Simulation summary

Compound; Symmetry; Case; Theory; Remark; Result
diamond cubic Si; Fd-3m; Bi on Si's site next to interstitial Si, in its lowest form at each charge; HSE; -; "relaxation volume in charge state -1 with the Fermi level at the valence band maximum 24.1 Å^3; V_rel (q = -1, EF = CBM) 26.9 Å^3; minimum dE_f/dε over defect orientations for biaxial tensile strain in the (001) plane, q = -1, EF at the VBM -320 meV/%; biaxial strain coefficient of the defect formation energy ((001) plane, tensile positive), highest value over all orientations, charge state -1, Fermi energy at the valence-band edge 85 meV/%; lowest slope of formation energy vs. tensile strain among defect orientations, uniaxial stress along [110], charge -1, Fermi level at the valence band maximum -187 meV/%; max. dE_f/dε over orientations (uniaxial stress ∥ [110], tensile ε > 0, q = -1, EF = E_VBM) 42 meV/%"
cubic diamond (carbon); -; Mg-S pair (Mg_C–S_C), global-minimum configuration found for each charge state; DD-r2SCAN; -; "relaxation volume ΔV_rel of the 0 charge state 16.1 Å^3; strain derivative of the formation energy in charge state 0 under tensile biaxial strain in the (001) plane -843 meV/%; minimum ∂E_form/∂ε over orientations, uniaxial tension along [110] with lateral relaxation, charge state 0 -538 meV/%; maximum ∂E_form/∂ε over orientations, uniaxial tension along [110] with lateral relaxation, charge state 0 -296 meV/%"
alpha-quartz SiO2; P3221; C on O's site next to interstitial Cu, in its lowest form at each charge; r²SCAN; not checked against measurements; relaxation volume ΔV_rel of the 0 charge state 25.3 Å^3
Si₂N₂O (disilicon dinitride oxide); No. 36; B-F pair (B_Si–F_O), global-minimum configuration found for each charge state; DD-r2SCAN; not checked against measurements; "relaxation volume ΔV_rel of the 0 charge state -2.7 Å^3; strain derivative of the formation energy in charge state 0 under tensile biaxial strain in the (001) plane -31 meV/%; dE_f/dε (uniaxial stress ∥ [100], tensile ε > 0, q = 0) -62 meV/%"
wurtzite gallium(III) nitride; -; Ir replacing Ga (Ir_Ga), global-minimum configuration found for each charge state; HSE; not checked against measurements; "relaxation volume in charge state +1 with the Fermi level at the valence band maximum 3.9 Å^3; V_rel (q = +1, EF = CBM) 10.0 Å^3; dE_f/dε_∥ ((001) biaxial strain, tension positive, charge state +1, EF = E_VBM) -150 meV/%; lowest slope of formation energy vs. tensile strain among defect orientations, uniaxial stress along [100], charge +1, Fermi level at the valence band maximum -72 meV/%; max. dE_f/dε over orientations (uniaxial stress ∥ [100], tensile ε > 0, q = +1, EF = E_VBM) -9 meV/%"
α-germanium; -; Al–vacancy pair (Al_Ge–V_Ge), global-minimum configuration found for each charge state; DD-r2SCAN; -; "relaxation volume in charge state -2 with the Fermi level at the valence band maximum -26.5 Å^3; V_rel (q = -2, EF = CBM) -41.9 Å^3; minimum dE_f/dε over defect orientations for biaxial tensile strain in the (001) plane, q = -2, EF at the VBM 134 meV/%; biaxial strain coefficient of the defect formation energy ((001) plane, tensile positive), highest value over all orientations, charge state -2, Fermi energy at the valence-band edge 171 meV/%; lowest slope of formation energy vs. tensile strain among defect orientations, uniaxial stress along [110], charge -2, Fermi level at the valence band maximum -19 meV/%; max. dE_f/dε over orientations (uniaxial stress ∥ [110], tensile ε > 0, q = -2, EF = E_VBM) 151 meV/%"
zinc-blende gallium(III) antimonide; No. 216; vacancy-H pair (V_Sb–Hᵢ), global-minimum configuration found for each charge state; r²SCAN; not checked against measurements; "relaxation volume ΔV_rel of the 0 charge state -17.1 Å^3; lowest (most negative or least positive) strain derivative of the formation energy among defect orientations, (001) biaxial tension, q = 0 19 meV/%; maximum dE_f/dε over defect orientations for biaxial tensile strain in the (001) plane, charge state 0 158 meV/%; minimum ∂E_form/∂ε over orientations, uniaxial tension along [110] with lateral relaxation, charge state 0 -7 meV/%; maximum ∂E_form/∂ε over orientations, uniaxial tension along [110] with lateral relaxation, charge state 0 141 meV/%"
tetragonal germanium oxide; -; As-N pair (As_Ge–N_O), global-minimum configuration found for each charge state; HSE; not checked against measurements; "relaxation volume ΔV_rel of the 0 charge state 0.6 Å^3; strain derivative of the formation energy in charge state 0 under tensile biaxial strain in the (001) plane -22 meV/%; dE_f/dε (uniaxial stress ∥ [100], tensile ε > 0, q = 0) -6 meV/%"
PdSi; Pnma; rearranged defect that replaces one Si with C; r²SCAN; -; "relaxation volume in a 192-site supercell -0.1 Å^3; shortest defect–Si distance 1.85 Å; Bader charge on the C point-defect atom -2.73 e"
wurtzite aluminium nitride; -; Ca-S pair (Ca_Al–S_N), global-minimum configuration found for each charge state; DD-r2SCAN; not checked against measurements; "relaxation volume in charge state +1 with the Fermi level at the valence band maximum 23.7 Å^3; V_rel (q = +1, EF = CBM) 30.7 Å^3; dE_f/dε_∥ ((001) biaxial strain, tension positive, charge state +1, EF = E_VBM) -466 meV/%; lowest slope of formation energy vs. tensile strain among defect orientations, uniaxial stress along [100], charge +1, Fermi level at the valence band maximum -169 meV/%; max. dE_f/dε over orientations (uniaxial stress ∥ [100], tensile ε > 0, q = +1, EF = E_VBM) -160 meV/%"
monoclinic ZrO2; P21/c; La on Zr's site next to N on O's site, in its lowest form at each charge; r²SCAN; not checked against measurements; "relaxation volume in charge state +3 with the Fermi level at the valence band maximum 21.3 Å^3; V_rel (q = +3, EF = CBM) 21.7 Å^3"
wurtzite ZnO; P63mc; Sn on Zn's site next to a vacancy of Zn, in its lowest form at each charge; HSE; not checked against measurements; "relaxation volume in charge state +1 with the Fermi level at the valence band maximum 10.7 Å^3; V_rel (q = +1, EF = CBM) 13.2 Å^3; dE_f/dε_∥ ((001) biaxial strain, tension positive, charge state +1, EF = E_VBM) -211 meV/%; lowest slope of formation energy vs. tensile strain among defect orientations, uniaxial stress along [100], charge +1, Fermi level at the valence band maximum -61 meV/%; max. dE_f/dε over orientations (uniaxial stress ∥ [100], tensile ε > 0, q = +1, EF = E_VBM) -58 meV/%"
TaN (tantalum mononitride); No. 189; He trapped at a vacancy of N, 3 Ta and 1 N around the helium atom; r²SCAN; rough, from a coarse k-mesh; Ω_rel 2.4 Å^3
monoclinic hafnium dioxide; -; W-Y pair (W_Hf–Y_Hf), global-minimum configuration found for each charge state; r²SCAN; not checked against measurements; relaxation volume ΔV_rel of the 0 charge state 2.6 Å^3
bixbyite indium sesquioxide; No. 206; Mo-O pair (Mo_In–Oᵢ), global-minimum configuration found for each charge state; HSE; not checked against measurements; relaxation volume ΔV_rel of the 0 charge state 1.7 Å^3
α-aluminium oxide; No. 167; Ge-Mg pair (Ge_Al–Mg_Al), global-minimum configuration found for each charge state; HSEsol; not checked against measurements; "relaxation volume in charge state +1 with the Fermi level at the valence band maximum 6.3 Å^3; V_rel (q = +1, EF = CBM) 14.3 Å^3"
4H-carborundum; -; Ga-H pair (Ga_Si–Hᵢ), global-minimum configuration found for each charge state; DD-r2SCAN; "the pair may not be bound; not checked against measurements"; "relaxation volume in charge state -2 with the Fermi level at the valence band maximum 7.5 Å^3; V_rel (q = -2, EF = CBM) 6.5 Å^3; dE_f/dε_∥ ((001) biaxial strain, tension positive, charge state -2, EF = E_VBM) -102 meV/%; lowest slope of formation energy vs. tensile strain among defect orientations, uniaxial stress along [100], charge -2, Fermi level at the valence band maximum -45 meV/%; max. dE_f/dε over orientations (uniaxial stress ∥ [100], tensile ε > 0, q = -2, EF = E_VBM) -39 meV/%"
TiB₂ (titanium diboride); No. 191; N trapped at a vacancy of B, N coordinated by 3 B; r²SCAN; rough, from a coarse k-mesh; Ω_rel -2.2 Å^3
rock-salt magnesia; -; N-vacancy pair (N_O–V_O), at the energy minimum of the migration path; r²SCAN; "a rival form or path lies close; not checked against measurements"; "relaxation volume in charge state -1 with the Fermi level at the valence band maximum 6.9 Å^3; V_rel (q = -1, EF = CBM) -2.9 Å^3"
Al₃Pd₂; No. 164; N at a vacancy of Pd near Pd on Al's site, replacing one 1a Al atom; r²SCAN; probably only metastable against splitting into two defects; "relaxation volume in a 180-site supercell -3.7 Å^3; shortest defect–Al distance 1.85 Å; Bader charge on the N point-defect atom -2.47 e"
TiAlN2; I41/amd; I trapped at a vacancy of Ti, I next to 6 N and 3 Ti, one Al atom moved from its own site to a site of Ti; r²SCAN; rough, from a coarse k-mesh; Ω_rel 14.2 Å^3
beta-gallia; -; Mg-Zn pair (Mg_Ga–Zn_Ga), global-minimum configuration found for each charge state; DD-r2SCAN; "the pair may not be bound; not checked against measurements"; "relaxation volume in charge state -2 with the Fermi level at the valence band maximum 6.5 Å^3; V_rel (q = -2, EF = CBM) -7.9 Å^3; dE_f/dε_∥ ((001) biaxial strain, tension positive, charge state -2, EF = E_VBM) -129 meV/%; first derivative of the defect formation energy with respect to tensile strain, [100] uniaxial stress, q = -2, Fermi level pinned at the top of the valence band -28 meV/%"
β-Si3N4; P63/m; C on N's site next to C on Si's site, in its lowest form at each charge; r²SCAN; not checked against measurements; relaxation volume ΔV_rel of the 0 charge state -7.2 Å^3
rhombohedral lanthanum aluminum oxide; -; Ca-N pair (Ca_La–N_O), global-minimum configuration found for each charge state; DD-r2SCAN; "rough, as the host's stress is far from linear; depends on the cell's size; not checked against measurements"; "relaxation volume in charge state +4 with the Fermi level at the valence band maximum 12.2 Å^3; V_rel (q = +4, EF = CBM) 6.9 Å^3; dE_f/dε_∥ ((001) biaxial strain, tension positive, charge state +4, EF = E_VBM) -232 meV/%; lowest slope of formation energy vs. tensile strain among defect orientations, uniaxial stress along [100], charge +4, Fermi level at the valence band maximum -161 meV/%; max. dE_f/dε over orientations (uniaxial stress ∥ [100], tensile ε > 0, q = +4, EF = E_VBM) 127 meV/%"